Compound, Symmetry, Theory, Formation enthalpy [eV per atom]
RbBrO₄, Pnma, DFT (r2SCAN), -0.43
PtCuZn₃Sn₂ intermetallic, P6₃/mmc, DFT (r2SCAN), -0.23
GdNaPo₂, R-3m, r2SCAN+rVV10, -1.27
radium thorium antimonide (RaThSb₂), R-3m, r2SCAN+rVV10, -1.18
CsRbGa₃ intermetallic, I4/mmm, DFT (r2SCAN), -0.21
Ca₆Sb₂AsP, P2₁/c, r2SCAN+rVV10, -1.28
LaZn₆ intermetallic, Pnma, DFT (r2SCAN), -0.27
SrMg₄AgIn₂ intermetallic, R-3m, DFT (r2SCAN), -0.20
Cs₂Mg₅Sn₃ intermetallic, I4/mmm, DFT (r2SCAN), -0.28
Zn₂Cs₂Si₈O₁₉, C2, DFT (r2SCAN), -2.78
Ba₂Ag₃In₄Al intermetallic, P-4m2, DFT (r2SCAN), -0.37
radium ytterbium niobium oxide (Ra₃YbNb₂O₉), P-3m1, DFT (r2SCAN), -3.19
Y3Ni7Ge4, C2/m, DFT (r2SCAN), -0.60
Cs3Cu20Te13, Fm-3, DFT (r2SCAN), -0.25
Cr₂MnRu intermetallic, P4mm, DFT (r2SCAN), 0.01
La₃Mg₂Pd₄ intermetallic, C2/m, DFT (r2SCAN), -0.72
ErI₂Br, C2/m, r2SCAN+rVV10, -1.77
cesium barium uranium sulfide (Cs₃Ba₂US₆), C2/m, r2SCAN+rVV10, -1.93
ThCs₂Br₄Cl₂, C2/m, r2SCAN+rVV10, -2.23
LaPtGa₂ intermetallic, Cmcm, DFT (r2SCAN), -0.97
CrRh₄Pt intermetallic, Pmmm, DFT (r2SCAN), -0.09
rubidium barium bismuth oxide (RbBa₂Bi₃O₉), P-3m1, DFT (r2SCAN), -1.77
Rb2KRhF6, Fm-3m, DFT (r2SCAN), -2.63
rubidium magnesium cadmium antimonide (RbMgCd₃Sb₃), Pmm2, r2SCAN+rVV10, -0.34
vanadium chromium boride (VCrB₃), Cmcm, DFT (r2SCAN), -0.58
Tb₆FeBi₂ intermetallic, P-62m, r2SCAN+rVV10, -0.53
ScRh₃Sn₂ intermetallic, P-3m1, DFT (r2SCAN), -0.73
sodium silver lead fluoride (Na₄Ag₃PbF₁₂), Im-3, DFT (r2SCAN), -2.16
LaAg₃Au intermetallic, I4mm, DFT (r2SCAN), -0.33
strontium lead uranium oxide (SrPbU₂O₈), R-3m, DFT (r2SCAN), -3.05
Ba₄TeS₃, Cmmm, r2SCAN+rVV10, -2.32
SrLaPd2In4, Amm2, DFT (r2SCAN), -0.73